Calculations on Sn2Ge2SeTe3 [Cm] with PET-MAD-S 1.6 (machine-learned potential) yield a ΔHf of -0.18 eV per atom.
Calculations on In6Se5S [P3m1] with r2SCAN+D3(BJ) yield a ΔHf of -0.67 eV per atom.
Calculations on NaCaP [F-43m] with MS2 yield a ΔHf of -0.89 eV per atom.
With r²SCAN, we obtain for Al4GaN5 [I-4] a ΔHf of -1.47 eV per atom.
Calculations on BiBr2I [P6_3/mmc] with WC (remark: doubtful: it includes the strain energy of another functional's geometry) yield a ΔHf of -0.32 eV per atom.
With LDA, we obtain for WMo2S2Se4 [P3m1] (remark: doubtful: it includes the strain energy of another functional's geometry) a ΔHf of -0.81 eV per atom.
With r2SCAN+rVV10, we obtain for CaPd3Si2 [P6/mmm] (remark: doubtful: it includes the strain energy of another functional's geometry) a ΔHf of -0.75 eV per atom.
Calculations on Sn2Pt3SSe9 [Cm] with rev-vdW-DF2 yield a ΔHf of -0.39 eV per atom.